{"compound": "KHgI3", "space_group": "No. 33", "method": "HSE06", "calculated band-gap energy [eV]": 2.88}
{"compound": "ScPt2", "space_group": "No. 141", "method": "r2SCAN, with independent particles", "optical constant k of the film at 365 nm": 2.93, "film refractive index at 365 nm": 2.87}
{"compound": "Ta2N", "space_group": "No. 162", "method": "Ziman's formula (on r2SCAN's electron-phonon coupling, with PBEsol's spin-orbit correction)", "temperature coefficient of the phonon-limited resistivity at room temperature (r2SCAN, with any spin-orbit correction) [% per K]": 0.371}
{"compound": "TiNb2C2", "space_group": "No. 166", "method": "a learned potential, quasi-harmonic to first order, on a structure that the potential relaxed and DFT didn't", "thermal expansion coefficient along the c axis at room temperature from a machine-learned potential [10⁻⁶/K]": 5.4}
{"compound": "CaCrTeO6", "space_group": "Cc", "method": "r2SCAN+U", "calculated density [g/cm³]": 4.65, "energy above the convex hull of competing phases [meV per atom]": 20}
{"compound": "ZnCrO4", "space_group": "No. 63", "method": "r2SCAN+rVV10", "calculated band-gap energy [eV]": 2.19}
{"compound": "Nb4AlC3 MAX phase", "method": "r²SCAN", "r2SCAN electron-phonon resistivity at room temperature in the lowest-resistivity direction, including any SOC correction [μΩ cm]": 34.32}
{"compound": "MnCu4Sn", "space_group": "No. 216", "method": "r2SCAN, with independent particles", "optical constant k of the film at 365 nm": 2.84, "film refractive index at 365 nm": 1.82}
{"compound": "Sc2Mg3", "space_group": "No. 139", "method": "r2SCAN+rVV10", "modulus of rigidity [GPa]": 26, "Young's modulus [GPa]": 67}
{"compound": "(103)-oriented Zr6MnZn5 surface", "space_group": "No. 71", "system": "non-spin-polarized", "method": "r²SCAN", "specific surface energy [J m⁻²]": 2.04}
{"compound": "BiAsO4", "space_group": "P21/c", "experimental value": "density = 7.14 g/cm³ (monoclinic, 298 K)", "method": "HSE06", "calculated smallest direct gap [eV]": 4.97, "calculated density [g/cm³]": 7.04, "energy above the convex hull of competing phases [meV per atom]": 10}
{"compound": "HgZnTeSe", "space_group": "No. 160", "method": "Boltzmann equation in r2SCAN+rVV10", "off-diagonal fraction κOD/κL at room temperature (BTE, r2SCAN) [%]": 4.95, "κL anisotropy (max/min) at room temperature from the r²SCAN phonon BTE": 1.83, "minimum over directions of the lattice thermal conductivity κl at room temperature from r2SCAN Boltzmann transport [W/m-K]": 0.91, "⟨Γ/ω⟩ (phonon BTE, r2SCAN, 300 K) [%]": 4.95, "average κ_lat (r2SCAN+vdW, 300 K) [W/m-K]": 1.41}
{"compound": "Bi3Mo2AsO12", "space_group": "No. 1", "method": "strained cells' levels (r2SCAN, without spin-orbit coupling)", "electron deformation potential [eV]": 3.0}
{"compound": "BaSrZrSnO6", "space_group": "No. 216", "method": "r²SCAN", "B0 [GPa]": 165}
{"compound": "Hf4C3N", "space_group": "No. 221", "method": "the bands' velocities (r2SCAN, with PBEsol's spin-orbit correction)", "plasma frequency (r2SCAN, with any SOC correction) [eV]": 5.00}
{"compound": "Zn3Cr3O8", "space_group": "No. 166", "method": "r2SCAN+U", "remark": "without scattering by electrons or spins", "κph,a (300 K, r2SCAN+U BTE) [W/m-K]": 17.84, "lattice contribution to the thermal conductivity along b at room temperature (Peierls–Boltzmann equation, r2SCAN with a Hubbard U correction) [W/m-K]": 17.84, "c-axis lattice thermal conductivity at room temperature from the Boltzmann transport equation with r2SCAN+U [W/m-K]": 13.31, "lattice thermal conductivity along the most conductive direction at room temperature (BTE, r2SCAN+U) [W/m-K]": 17.84, "directionally averaged isotopically pure lattice thermal conductivity κ_lat at room temperature from the Boltzmann transport equation with r²SCAN+U [W/m-K]": 16.59}
{"compound": "La3SbN2", "space_group": "P21/m", "method": "r²SCAN", "calculated density [g/cm³]": 5.98, "energy above the convex hull of competing phases [meV per atom]": 49, "cohesion energy [eV/atom]": 5.50}
{"compound": "Fe3Ni5", "space_group": "No. 65", "method": "r²SCAN", "modulus of rigidity [GPa]": 93, "Young's modulus [GPa]": 241}
{"compound": "Ni14GaSn", "space_group": "No. 123", "method": "r²SCAN", "calculated density [g/cm³]": 9.34, "energy above the convex hull of competing phases [meV per atom]": 42, "cohesion energy [eV/atom]": 4.51, "DOS at the Fermi level [per eV per atom]": 1.07}
{"compound": "ScFeCo2", "space_group": "R-3m", "system": "(01-12) surface", "method": "r²SCAN", "specific surface energy [J m⁻²]": 2.28}
{"compound": "(011)-oriented Na3CrF6 surface", "space_group": "No. 14", "method": "r²SCAN", "specific surface energy [J m⁻²]": 0.56}
{"compound": "(20-1)-oriented CsIn5S8 surface", "space_group": "No. 12", "method": "r2SCAN+rVV10", "specific surface energy [J m⁻²]": 0.41}
{"compound": "La2SiO5", "space_group": "No. 15", "method": "BSE on r2SCAN", "X-ray linear dichroism (XLD) at the oxygen K edge [Mb]": 0.82, "E_CBM − E_peak for the first O K-edge XANES peak (BSE) [eV]": 1.0}
{"compound": "(211)-oriented PtZnGe surface", "space_group": "No. 216", "method": "r²SCAN", "specific surface energy [J m⁻²]": 1.14}